Relaxed structures from a DFT study of the ligand transfer F* + AlCl(CH3)2 → Cl* + AlF(CH3)2, which hands Cl to a top In atom (originally bonded to 6 F; already with 2 Cl in place of as many F) on InF3(01-12)

They can include metastable forms and reference structures, such as a clean host or a free molecule. Learned potentials proposed many of the starting structures, and made any amorphous part.

A slab (Cl2F70In24), relaxed in r2SCAN+rVV10 with the first 24 atoms held:
96
Lattice="11.4597 0 0 5.7299 10.2496 0 0 0 27.5" pbc="T T F"
F 4.925 1.24 6.003
F 10.655 1.24 6.003
F 7.801 6.435 6
F 13.531 6.436 6
F 10.554 8.828 6.565
F 16.284 8.828 6.565
F 7.689 9.105 6.56
F 13.419 9.105 6.56
F 5.389 3.709 6.727
F 11.118 3.709 6.727
F 2.524 3.971 6.723
F 8.254 3.971 6.723
In 0.406 0.037 7.272
In 6.136 0.037 7.272
F 1.966 1.437 7.312
F 7.696 1.437 7.312
In 3.796 2.465 7.317
In 9.526 2.465 7.317
In 6.662 5.218 7.319
In 12.392 5.218 7.319
F 4.825 6.239 7.313
F 10.555 6.239 7.314
In 9 7.645 7.278
In 14.73 7.645 7.277
F 4.719 0.987 8.481
F 10.461 0.997 8.483
F 7.56 6.718 8.464
F 13.288 6.718 8.462
F 9.626 8.372 9.126
F 15.355 8.377 9.122
F 6.771 9.608 9.142
F 12.498 9.574 9.118
F 3.714 3.341 9.195
F 9.455 3.326 9.21
F 6.619 4.301 9.183
F 12.346 4.296 9.184
F 11.57 6.749 10.508
F 5.838 6.77 10.509
F 3.002 0.868 10.633
F 8.75 0.862 10.63
F 8.79 5.911 10.621
F 14.518 5.906 10.604
F 5.965 1.762 10.676
F 11.683 1.752 10.753
In 4.1 2.562 11.093
In 9.82 2.563 11.128
In 6.937 5.11 11.087
In 12.676 5.096 11.089
In 9.8 7.647 11.085
In 15.515 7.649 11.083
In 6.944 10.232 11.143
In 12.669 10.234 11.091
F 7.957 8.475 11.534
F 13.651 8.455 11.481
F 5.092 4.305 11.571
F 10.838 4.293 11.611
F 16.603 9.338 11.583
F 10.867 9.351 11.582
F 2.322 3.445 11.68
F 8.044 3.459 11.673
F 4.296 1.811 13.03
F 7.219 5.917 12.99
F 12.979 5.872 13.006
F 4.389 6.856 12.985
F 10.182 6.882 12.991
F 7.113 0.663 13.051
F 9.975 1.868 13.109
F 1.366 0.616 13.152
F 6.352 3.484 13.715
F 14.909 9.249 13.697
F 12.082 3.408 13.788
F 9.179 9.21 13.841
F 6.237 8.658 14.69
F 3.422 4.043 14.8
F 12.03 8.674 14.751
In 4.896 2.551 14.878
F 9.089 4.084 14.876
In 7.193 5.014 14.862
In 13.002 4.957 14.868
In 4.353 7.749 14.858
In 10.17 7.697 14.896
In 13.464 10.176 14.891
In 10.551 2.615 14.968
In 7.728 10.129 14.995
F 8.447 6.56 15.386
F 3.224 1.503 15.525
F 5.593 6.225 15.503
F 11.39 6.17 15.473
F 14.214 6.523 15.467
F 6.076 0.995 15.596
F 8.839 1.537 15.574
F 6.107 3.738 16.172
F 11.851 3.799 16.217
F 14.714 9.014 16.168
Cl 11.66 0.859 16.365
Cl 9.174 9.002 16.79

A slab (AlC2Cl3F70H6In24), relaxed in r2SCAN+rVV10 with the first 24 atoms held:
106
Lattice="11.4597 0 0 5.7299 10.2496 0 0 0 27.5" pbc="T T F"
F 4.925 1.24 6.003
F 10.655 1.24 6.003
F 7.801 6.435 6
F 13.531 6.436 6
F 10.554 8.828 6.565
F 16.284 8.828 6.565
F 7.689 9.105 6.56
F 13.419 9.105 6.56
F 5.389 3.709 6.727
F 11.118 3.709 6.727
F 2.524 3.971 6.723
F 8.254 3.971 6.723
In 0.406 0.037 7.272
In 6.136 0.037 7.272
F 1.966 1.437 7.312
F 7.696 1.437 7.312
In 3.796 2.465 7.317
In 9.526 2.465 7.317
In 6.662 5.218 7.319
In 12.392 5.218 7.319
F 4.825 6.239 7.313
F 10.555 6.239 7.314
In 9 7.645 7.278
In 14.73 7.645 7.277
F 4.696 0.963 8.47
F 10.47 1.004 8.482
F 7.566 6.709 8.47
F 13.3 6.706 8.467
F 9.629 8.381 9.12
F 15.35 8.366 9.127
F 6.788 9.606 9.131
F 12.497 9.559 9.111
F 3.753 3.339 9.206
F 9.43 3.331 9.211
F 6.608 4.297 9.185
F 12.353 4.293 9.182
F 5.817 6.741 10.51
F 11.574 6.754 10.492
F 8.748 0.881 10.572
F 5.965 1.762 10.628
F 8.809 5.917 10.621
F 14.533 5.882 10.623
F 3.012 0.882 10.681
F 11.675 1.763 10.743
In 4.123 2.577 11.119
In 9.805 2.568 11.129
In 6.96 5.114 11.072
In 12.671 5.095 11.09
In 15.505 7.642 11.093
In 9.813 7.666 11.076
In 6.936 10.239 11.124
In 12.68 10.247 11.072
F 7.957 8.477 11.509
F 13.656 8.472 11.497
F 16.594 9.335 11.537
F 10.822 4.305 11.582
F 10.885 9.367 11.584
F 2.332 3.449 11.669
F 8.028 3.46 11.729
F 5.19 4.245 11.712
F 7.213 0.744 12.989
F 4.424 1.824 13.045
F 7.223 5.94 12.97
F 12.947 5.937 12.985
F 4.359 6.862 13.005
F 10.21 6.947 12.989
F 1.265 0.553 13.141
F 9.981 1.841 13.09
F 12.075 3.456 13.733
F 14.991 9.287 13.721
F 9.179 9.293 13.804
F 6.364 3.547 14.341
F 3.363 4.105 14.506
F 9.271 4.28 14.607
F 12.179 8.721 14.592
F 6.24 8.541 14.727
In 7.799 0.04 14.847
In 12.978 4.999 14.837
In 10.308 7.869 14.847
In 10.553 2.674 14.916
In 7.401 5.228 14.891
In 4.32 7.716 14.892
In 4.68 2.524 14.973
In 7.645 10.063 14.978
F 2.863 1.612 15.343
F 8.535 6.854 15.341
F 6.03 0.987 15.498
F 8.764 1.735 15.528
F 5.597 6.149 15.508
F 11.434 6.283 15.483
F 14.23 6.491 15.55
F 11.839 3.832 16.18
F 14.678 9.051 16.155
Cl 11.505 0.81 16.287
Cl 9.326 9.234 16.736
F 7.54 4.439 16.835
Cl 4.664 3.358 17.306
H 7.161 1.171 17.853
Al 6.778 3.675 18.241
H 8.653 1.929 18.401
C 7.568 1.923 18.534
H 6.03 5.945 19.153
H 7.374 1.568 19.551
C 6.456 5.036 19.586
H 7.378 5.323 20.1
H 5.76 4.688 20.354

A slab (AlC2Cl3F70H6In24), relaxed in r2SCAN+rVV10 with the first 24 atoms held:
106
Lattice="11.4597 0 0 5.7299 10.2496 0 0 0 27.5" pbc="T T F"
F 4.925 1.24 6.003
F 10.655 1.24 6.003
F 7.801 6.435 6
F 13.531 6.436 6
F 10.554 8.828 6.565
F 16.284 8.828 6.565
F 7.689 9.105 6.56
F 13.419 9.105 6.56
F 5.389 3.709 6.727
F 11.118 3.709 6.727
F 2.524 3.971 6.723
F 8.254 3.971 6.723
In 0.406 0.037 7.272
In 6.136 0.037 7.272
F 1.966 1.437 7.312
F 7.696 1.437 7.312
In 3.796 2.465 7.317
In 9.526 2.465 7.317
In 6.662 5.218 7.319
In 12.392 5.218 7.319
F 4.825 6.239 7.313
F 10.555 6.239 7.314
In 9 7.645 7.278
In 14.73 7.645 7.277
F 4.731 0.995 8.485
F 10.459 0.997 8.48
F 7.543 6.73 8.458
F 13.291 6.717 8.462
F 9.626 8.374 9.124
F 15.341 8.378 9.132
F 6.758 9.608 9.147
F 12.496 9.556 9.12
F 3.715 3.35 9.19
F 9.466 3.348 9.196
F 6.625 4.292 9.176
F 12.336 4.321 9.195
F 5.852 6.783 10.533
F 11.593 6.797 10.54
F 3.002 0.877 10.641
F 8.725 0.891 10.555
F 8.806 5.92 10.578
F 14.497 5.951 10.645
F 5.955 1.766 10.7
F 11.705 1.77 10.708
In 4.096 2.581 11.094
In 9.832 2.554 11.098
In 6.96 5.107 11.068
In 12.658 5.112 11.109
In 9.794 7.658 11.091
In 15.536 7.669 11.096
In 6.937 10.246 11.146
In 12.672 10.239 11.082
F 5.097 4.33 11.548
F 7.945 8.482 11.519
F 10.827 4.29 11.612
F 13.74 8.554 11.634
F 10.873 9.361 11.578
F 16.577 9.388 11.606
F 2.321 3.47 11.665
F 8.062 3.452 11.663
F 7.214 0.687 13.026
F 10.042 1.779 13.037
F 4.224 1.87 13.047
F 7.298 5.865 12.967
F 12.927 5.885 13.028
F 10.134 6.85 12.985
F 4.374 6.99 13.036
F 1.33 0.621 13.157
F 6.326 3.408 13.666
F 12.136 3.408 13.785
F 9.17 9.215 13.81
F 14.998 9.287 14.424
F 11.94 8.691 14.54
F 9.265 4.076 14.631
F 6.403 8.522 14.658
In 7.348 4.845 14.785
In 7.525 0.008 14.943
In 10.6 2.522 14.897
In 4.811 2.644 14.891
F 3.381 4.145 14.912
In 12.937 5.012 14.907
In 10.124 7.688 14.879
In 4.544 7.577 15.016
In 7.733 10.127 14.984
F 5.625 5.867 15.284
F 8.484 6.452 15.423
F 14.149 6.64 15.431
F 3.107 1.582 15.5
F 8.758 1.607 15.494
F 5.809 0.967 15.558
F 11.382 6.238 15.567
F 6.275 3.58 16.141
F 11.796 3.783 16.193
Cl 11.594 0.788 16.326
Cl 9.162 9.007 16.772
F 13.47 9.417 16.853
Cl 4.706 7.993 17.454
H 13.349 6.166 17.909
Al 14.073 8.597 18.301
H 11.979 7.131 18.442
C 13.051 6.968 18.59
H 9.308 0.54 19.195
H 13.177 6.586 19.606
C 14.491 9.948 19.629
H 7.855 0.105 20.088
H 15.105 9.549 20.441

A slab (AlC2Cl3F70H6In24), relaxed in r2SCAN+rVV10 with the first 24 atoms held:
106
Lattice="11.4597 0 0 5.7299 10.2496 0 0 0 27.5" pbc="T T F"
F 4.925 1.24 6.003
F 10.655 1.24 6.003
F 7.801 6.435 6
F 13.531 6.436 6
F 10.554 8.828 6.565
F 16.284 8.828 6.565
F 7.689 9.105 6.56
F 13.419 9.105 6.56
F 5.389 3.709 6.727
F 11.118 3.709 6.727
F 2.524 3.971 6.723
F 8.254 3.971 6.723
In 0.406 0.037 7.272
In 6.136 0.037 7.272
F 1.966 1.437 7.312
F 7.696 1.437 7.312
In 3.796 2.465 7.317
In 9.526 2.465 7.317
In 6.662 5.218 7.319
In 12.392 5.218 7.319
F 4.825 6.239 7.313
F 10.555 6.239 7.314
In 9 7.645 7.278
In 14.73 7.645 7.277
F 4.731 0.995 8.485
F 10.458 0.996 8.48
F 7.542 6.731 8.458
F 13.29 6.719 8.461
F 9.627 8.376 9.123
F 15.342 8.379 9.132
F 6.758 9.609 9.148
F 12.497 9.558 9.121
F 9.468 3.349 9.195
F 3.717 3.351 9.189
F 6.627 4.292 9.175
F 12.337 4.322 9.195
F 5.853 6.783 10.534
F 11.594 6.797 10.54
F 3.002 0.878 10.639
F 8.727 0.891 10.558
F 8.807 5.921 10.576
F 14.499 5.951 10.641
F 5.958 1.767 10.699
F 11.707 1.772 10.705
In 4.098 2.58 11.092
In 9.835 2.555 11.098
In 6.961 5.108 11.067
In 12.66 5.113 11.109
In 9.795 7.66 11.088
In 15.536 7.67 11.096
In 6.937 10.247 11.146
In 12.674 10.24 11.084
F 5.098 4.33 11.547
F 7.946 8.484 11.518
F 10.829 4.292 11.613
F 13.739 8.553 11.632
F 10.874 9.362 11.578
F 16.577 9.388 11.607
F 2.322 3.47 11.663
F 8.064 3.453 11.663
F 7.209 0.679 13.033
F 10.046 1.782 13.036
F 4.228 1.868 13.044
F 7.299 5.866 12.965
F 12.934 5.888 13.027
F 10.135 6.858 12.984
F 4.366 6.989 13.036
F 1.33 0.624 13.157
F 6.33 3.405 13.664
F 12.141 3.41 13.783
F 9.171 9.222 13.812
F 14.991 9.285 14.427
F 9.271 4.085 14.624
F 11.944 8.689 14.579
F 6.398 8.525 14.653
In 7.349 4.844 14.783
In 10.603 2.53 14.895
In 4.812 2.645 14.887
F 3.388 4.149 14.899
In 12.944 5.011 14.906
In 10.118 7.691 14.879
In 7.527 0.016 14.954
In 4.541 7.575 15.015
In 7.729 10.129 14.985
F 5.622 5.863 15.274
F 8.477 6.455 15.424
F 14.144 6.638 15.449
F 3.104 1.587 15.496
F 8.756 1.623 15.486
F 11.366 6.221 15.543
F 5.805 0.969 15.561
F 6.277 3.58 16.139
F 11.806 3.781 16.193
Cl 11.586 0.79 16.324
Cl 9.155 9.009 16.773
F 13.509 9.48 16.882
Cl 4.713 7.985 17.448
H 12.417 6.809 17.722
Al 14.103 8.64 18.325
C 13.036 7.037 18.594
H 13.657 6.157 18.787
H 8.546 0.726 19.34
H 12.36 7.139 19.448
C 14.57 9.973 19.663
H 15.644 10.009 19.862
H 14.074 9.786 20.619

A slab (Cl3F69In24), relaxed in r2SCAN+rVV10 with the first 24 atoms held:
96
Lattice="11.4597 0 0 5.7299 10.2496 0 0 0 27.5" pbc="T T F"
F 4.925 1.24 6.003
F 10.655 1.24 6.003
F 7.801 6.435 6
F 13.531 6.436 6
F 10.554 8.828 6.565
F 16.284 8.828 6.565
F 7.689 9.105 6.56
F 13.419 9.105 6.56
F 5.389 3.709 6.727
F 11.118 3.709 6.727
F 2.524 3.971 6.723
F 8.254 3.971 6.723
In 0.406 0.037 7.272
In 6.136 0.037 7.272
F 1.966 1.437 7.312
F 7.696 1.437 7.312
In 3.796 2.465 7.317
In 9.526 2.465 7.317
In 6.662 5.218 7.319
In 12.392 5.218 7.319
F 4.825 6.239 7.313
F 10.555 6.239 7.314
In 9 7.645 7.278
In 14.73 7.645 7.277
F 4.726 0.993 8.483
F 10.459 0.995 8.481
F 7.56 6.721 8.464
F 13.293 6.71 8.463
F 9.624 8.382 9.121
F 15.351 8.358 9.135
F 6.768 9.598 9.137
F 12.5 9.571 9.117
F 9.449 3.333 9.207
F 3.713 3.355 9.185
F 6.618 4.322 9.197
F 12.343 4.29 9.18
F 11.564 6.751 10.486
F 2.998 0.873 10.602
F 8.743 0.876 10.613
F 8.771 5.921 10.645
F 14.514 5.923 10.627
F 5.845 6.784 10.552
F 5.967 1.775 10.671
F 11.683 1.761 10.733
In 4.094 2.562 11.076
In 9.82 2.567 11.121
In 6.927 5.109 11.119
In 12.669 5.099 11.08
In 9.8 7.656 11.076
In 15.518 7.656 11.113
In 6.94 10.239 11.129
In 12.669 10.245 11.085
F 7.96 8.488 11.532
F 13.658 8.477 11.512
F 5.07 4.313 11.558
F 10.833 4.296 11.607
F 10.869 9.361 11.565
F 16.593 9.362 11.572
F 2.32 3.448 11.666
F 8.049 3.465 11.697
F 7.106 0.701 13.039
F 4.288 1.806 13.011
F 7.17 5.904 13.044
F 12.965 5.859 12.996
F 4.39 6.886 13.041
F 10.211 6.87 12.962
F 1.401 0.65 13.12
F 9.996 1.842 13.087
F 6.294 3.526 13.707
F 14.938 9.317 13.716
F 12.102 3.393 13.774
F 9.226 9.206 13.806
F 6.26 8.647 14.499
F 12.065 8.648 14.67
F 9.13 4.053 14.82
In 4.879 2.521 14.867
In 10.579 2.573 14.947
F 3.453 4.063 14.86
In 13.007 4.946 14.86
In 7.246 4.96 14.898
In 10.216 7.69 14.864
In 15.798 7.826 14.895
In 7.738 10.089 14.939
In 13.439 10.2 14.878
F 8.533 6.518 15.328
F 14.159 6.572 15.39
F 3.179 1.501 15.486
F 11.4 6.148 15.487
F 6.001 0.92 15.574
F 8.818 1.562 15.556
F 6.213 3.568 16.16
F 11.873 3.748 16.201
F 14.637 9.059 16.19
Cl 11.627 0.763 16.311
Cl 5.647 6.354 16.335
Cl 9.166 8.981 16.748

A slab (AlC2Cl3F70H6In24), relaxed in r2SCAN+rVV10 with the first 24 atoms held:
106
Lattice="11.4597 0 0 5.7299 10.2496 0 0 0 27.5" pbc="T T F"
F 4.925 1.24 6.003
F 10.655 1.24 6.003
F 7.801 6.435 6
F 13.531 6.436 6
F 10.554 8.828 6.565
F 16.284 8.828 6.565
F 7.689 9.105 6.56
F 13.419 9.105 6.56
F 5.389 3.709 6.727
F 11.118 3.709 6.727
F 2.524 3.971 6.723
F 8.254 3.971 6.723
In 0.406 0.037 7.272
In 6.136 0.037 7.272
F 1.966 1.437 7.312
F 7.696 1.437 7.312
In 3.796 2.465 7.317
In 9.526 2.465 7.317
In 6.662 5.218 7.319
In 12.392 5.218 7.319
F 4.825 6.239 7.313
F 10.555 6.239 7.314
In 9 7.645 7.278
In 14.73 7.645 7.277
F 4.706 0.981 8.476
F 10.473 1.01 8.484
F 7.559 6.717 8.47
F 13.31 6.692 8.468
F 9.626 8.391 9.111
F 6.77 9.592 9.132
F 12.506 9.556 9.106
F 3.76 3.403 9.165
F 9.435 3.353 9.195
F 6.583 4.332 9.207
F 12.361 4.293 9.182
F 15.346 8.314 9.164
F 8.75 0.891 10.546
F 11.587 6.764 10.464
F 2.985 0.899 10.573
F 5.986 1.793 10.582
F 8.778 5.93 10.65
F 11.7 1.774 10.727
F 14.542 5.919 10.677
F 5.83 6.759 10.654
In 4.116 2.571 11.031
In 6.95 0.024 11.059
In 9.828 2.568 11.098
In 6.949 5.087 11.121
In 12.676 5.107 11.088
In 9.822 7.666 11.06
In 6.945 10.242 11.123
In 15.508 7.67 11.182
F 7.981 8.496 11.527
F 10.878 9.39 11.521
F 16.582 9.391 11.542
F 2.347 3.454 11.629
F 10.824 4.315 11.56
F 13.677 8.542 11.59
F 8.046 3.432 11.708
F 5.17 4.207 11.74
F 4.389 1.709 12.907
F 10.291 6.91 12.933
F 7.184 0.796 12.975
F 12.954 5.941 12.986
F 1.347 0.58 13.135
F 10.005 1.84 13.053
F 7.206 5.78 13.065
F 4.242 7.023 13.165
F 12.111 3.461 13.691
F 9.288 9.293 13.766
F 15.136 9.494 13.887
F 6.51 3.347 14.238
F 12.181 8.736 14.445
F 3.334 3.984 14.484
F 6.313 8.453 14.452
F 9.428 4.229 14.688
In 7.747 0.099 14.835
In 4.717 2.446 14.784
In 13.013 4.996 14.825
In 10.364 7.82 14.795
In 10.662 2.572 14.879
In 7.697 9.937 14.927
In 7.512 5.039 14.959
F 8.564 6.814 15.132
In 15.799 7.883 15.079
F 5.342 5.663 15.305
F 3.001 1.463 15.377
F 5.979 0.957 15.546
F 8.806 1.755 15.548
F 11.496 6.273 15.524
F 14.311 6.424 15.603
Cl 11.544 0.689 16.223
F 11.939 3.753 16.155
F 14.367 9.083 16.218
F 5.067 3.471 16.579
Cl 9.315 9.068 16.726
Al 5.32 5.187 17.032
H 7.875 3.737 17.237
C 7.508 4.766 17.205
Cl 5.536 7.642 17.25
H 8.331 5.461 17.381
H 6.944 4.848 18.155
H 3.251 5.67 18.402
C 4.2 5.171 18.619
H 3.975 4.159 18.96
H 4.645 5.729 19.446
